* Ni₂Si/GaP(001) Schottky contact: r2SCAN with HSE06 band edges (remark: this method failed a lab check: a barrier's change between two contacts on one III–V crystal; this method failed a lab check: a barrier's change between two nitrides or other such compounds on Si or Ge) Schottky barrier Φn 1.27 eV, Schottky barrier Φp 0.967 eV
* face-centered cubic Al(100) contact on cubic CoO(100): r2SCAN+rVV10 with HSE06 band edges (remark: this method failed a lab check: a barrier's change between two metals on one substrate) Schottky barrier Φn 2.07 eV, Schottky barrier Φp 1.54 eV
* cubic RuAl(110) contact on quartz-type AlAsO₄(011̄2): r2SCAN+rVV10 with HSE06 band edges (remark: this method failed a lab check: a barrier's change between two metals on one substrate) Schottky barrier Φn 1.48 eV, Schottky barrier Φp 4.75 eV
* Fm-3m Ag(110) on F-43m HoAuSn(110), fit 2: r2SCAN+rVV10 with HSE06 band edges (remark: this method failed a lab check: a barrier's change between two metals on one substrate; 4f levels left out) Schottky barrier Φn 0.128 eV, Schottky barrier Φp -0.0876 eV
* Fm-3m Al(100) on Imma SiB3(100): r2SCAN+rVV10 with HSE06 band edges (remark: this method failed a lab check: a barrier's change between two metals on one substrate) Schottky barrier Φn 0.785 eV, Schottky barrier Φp 1.40 eV
* rutile-type IrO₂(100) contact on tetragonal CdZnTe₂(112) [zincblende (110)], fit 3: r2SCAN+rVV10 with HSE06 band edges (remark: this method failed a lab check: a barrier's change between two metals on one substrate) Schottky barrier Φn 1.13 eV, Schottky barrier Φp 0.401 eV
* P-6m2 NbN(10-10) on R3c LiNbO3(11-20): r2SCAN+rVV10 with HSE06 band edges (remark: this method failed a lab check: a barrier's change between two metals on one substrate) Schottky barrier Φn 1.71 eV, Schottky barrier Φp 3.33 eV
* ML PtSe₂ on a PtTe₂ electrode: r2SCAN+rVV10 with HSE06 band edges (remark: this method failed a lab check: a barrier's change between two contacts, against spectra) Schottky barrier Φn 0.531 eV, Schottky barrier Φp 1.21 eV
* body-centered cubic W(110) contact on tetragonal BaAl₂Te₄(100): r2SCAN+rVV10 with HSE06 band edges (remark: this method failed a lab check: a barrier's change between two metals on one substrate) Schottky barrier Φn 1.56 eV, Schottky barrier Φp 0.450 eV
* Yb/InAlP₂(001) Schottky contact: r2SCAN with HSE06 band edges (remark: this method failed a lab check: a barrier's change between two contacts on one III–V crystal; this method failed a lab check: a barrier's change between two nitrides or other such compounds on Si or Ge) Schottky barrier Φn 0.609 eV, Schottky barrier Φp 1.62 eV
* bct In(110) contact on orthorhombic AlGaN₂(100) [wurtzite (11-20)]: r2SCAN+rVV10 with HSE06 band edges (remark: this method failed a lab check: a barrier's change between two metals on one substrate) Schottky barrier Φn 1.76 eV, Schottky barrier Φp 2.63 eV
* tetragonal MoSi₂(101) contact on cubic InAs(110): r2SCAN+rVV10 with HSE06 band edges (remark: this method failed a lab check: a barrier's change between two metals on one substrate) Schottky barrier Φn -0.709 eV, Schottky barrier Φp 1.00 eV
* tetragonal Pt₂Si(100) contact on orthorhombic Sr₃P₄(110): r2SCAN+rVV10 with HSE06 band edges (remark: this method failed a lab check: a barrier's change between two metals on one substrate) Schottky barrier Φn 0.515 eV, Schottky barrier Φp 0.985 eV
* orthorhombic NiGe(001) contact on tetragonal Cu₂CdSnS₄(001): r2SCAN+rVV10 with HSE06 band edges (remark: this method failed a lab check: a barrier's change between two metals on one substrate) Schottky barrier Φn 0.206 eV, Schottky barrier Φp 0.864 eV
* Fe₅Si₃/Si(001) Schottky contact: r2SCAN with HSE06 band edges Schottky barrier Φn 0.548 eV, Schottky barrier Φp 0.571 eV
* monoclinic TaSb₂(001) contact on orthorhombic AlInN₂(110) [wurtzite (10-10)]: r2SCAN+rVV10 with HSE06 band edges (remark: this method failed a lab check: a barrier's change between two metals on one substrate) Schottky barrier Φn 0.161 eV, Schottky barrier Φp 2.35 eV
* rock-salt NbN(100) contact on cubic Rb₂Te(111), fit 2: r2SCAN+rVV10 with HSE06 band edges (remark: this method failed a lab check: a barrier's change between two metals on one substrate) Schottky barrier Φn 0.656 eV, Schottky barrier Φp 1.86 eV
* Fm-3m Au(100) on Fm-3m CaSe(100): r2SCAN+rVV10 with HSE06 band edges (remark: this method failed a lab check: a barrier's change between two metals on one substrate) Schottky barrier Φn 1.37 eV, Schottky barrier Φp 1.47 eV
* orthorhombic FeAl₃Si₂(001) contact on cubic ZnTe(100): r2SCAN+rVV10 with HSE06 band edges (remark: this method failed a lab check: a barrier's change between two metals on one substrate) Schottky barrier Φn 0.659 eV, Schottky barrier Φp 1.37 eV
* P63/mmc Lu(10-11) on Cmc21 Ag2GeS3(100): r2SCAN+rVV10 with HSE06 band edges (remark: this method failed a lab check: a barrier's change between two metals on one substrate) Schottky barrier Φn 0.538 eV, Schottky barrier Φp 1.08 eV
* orthorhombic Cu₃Ge(001) contact on cubic NaCl(110): r2SCAN+rVV10 with HSE06 band edges (remark: this method failed a lab check: a barrier's change between two metals on one substrate) Schottky barrier Φn 3.02 eV, Schottky barrier Φp 3.67 eV
* monolayer ZrS3 on Ta(111): r2SCAN+rVV10 with HSE06 band edges (remark: the sheet didn't stay whole; this method failed a lab check: a barrier's change between two contacts, against spectra) Schottky barrier Φn -0.0566 eV, Schottky barrier Φp 2.08 eV
* face-centered cubic Al(110) contact on cubic Ca₃BiN(110): r2SCAN+rVV10 with HSE06 band edges (remark: this method failed a lab check: a barrier's change between two metals on one substrate) Schottky barrier Φn 0.266 eV
* face-centered cubic Al(110) contact on cubic antiperovskite Ca₃PN(110): r2SCAN+rVV10 with HSE06 band edges (remark: this method failed a lab check: a barrier's change between two metals on one substrate) Schottky barrier Φn 0.509 eV, Schottky barrier Φp 1.11 eV
* Pm-3m RuAl(110) on R-3m CuInO2(01-12): r2SCAN+rVV10 with HSE06 band edges (remark: this method failed a lab check: a barrier's change between two metals on one substrate) Schottky barrier Φn 0.148 eV, Schottky barrier Φp 1.54 eV
* cubic TaC(100) contact on polar orthorhombic ZrO₂(100): r2SCAN+rVV10 with HSE06 band edges (remark: this method failed a lab check: a barrier's change between two metals on one substrate) Schottky barrier Φn 1.34 eV, Schottky barrier Φp 4.16 eV
* hexagonal HfB₂(101̄1) contact on monoclinic Bi₂Se₃O₁₀(110): r2SCAN+rVV10 with HSE06 band edges (remark: this method failed a lab check: a barrier's change between two metals on one substrate) Schottky barrier Φn 1.42 eV, Schottky barrier Φp 3.27 eV
* Pm-3m NbO(110) on Pm-3m Ca3BiN(110): r2SCAN+rVV10 with HSE06 band edges (remark: this method failed a lab check: a barrier's change between two metals on one substrate) Schottky barrier Φn 0.373 eV
* ML MoSi₂N₄ on a Ru(0001) electrode: r2SCAN+rVV10 with HSE06 band edges (remark: this method failed a lab check: a barrier's change between two contacts, against spectra) Schottky barrier Φn 0.324 eV, Schottky barrier Φp 2.05 eV
* GaN/a-Al₀.₉Si₀.₁O₁.₅₅ interface: r2SCAN with hybrid band edges (remark: a learned potential made the glass; this method failed a lab check: barrier for electrons) ΔEc (insulator relative to the semiconductor) 2.67 eV
* Fm-3m Al(111) on R-3m KLaO2(0001): r2SCAN+rVV10 with HSE06 band edges (remark: this method failed a lab check: a barrier's change between two metals on one substrate) Schottky barrier Φn 4.42 eV, Schottky barrier Φp 0.711 eV
* monolayer GaS on Al(110): r2SCAN+rVV10 with HSE06 band edges (remark: this method failed a lab check: a barrier's change between two contacts, against spectra) Schottky barrier Φn 0.487 eV, Schottky barrier Φp 2.79 eV